Simulation summary

Within r2SCAN, an ordered CdSn0.5Ge0.5P2(121) slab (space group I-4, No. 82) is found to have a surface energy σ of 0.76 J/m2.

Cu18Co4Te15 (copper cobalt telluride) (space group P4mm, No. 99) was studied in r2SCAN, where its net magnetization equals 0.00 μB per atom.

Within r2SCAN, the Hf-Os-Ga compound Hf3Os4Ga2 (space group I4/mmm, No. 139) is found to have a net magnetization of 0.00 μB per atom.

Ir6ZnAl5 (space group P4/mmm) was studied in r2SCAN, where its calculated band gap equals 0.00 eV.